First-principles data

compound  space group  theory  DOS effective mass m_d* of the conduction band [m_e]  conduction band effective density of states N_c at 300 K [cm^-3]  gap to the next-higher conduction band in the same spin channel [eV]  E_CBM(opposite spin) − E_CBM [eV]  density of states effective mass of holes [m_e]  N_v at 300 K [cm^-3]
Cs2Pr2PaSe6  C2/m  r2SCAN+rVV10  0.99  2.5e+19  0.03  0.07  11  9.4e+20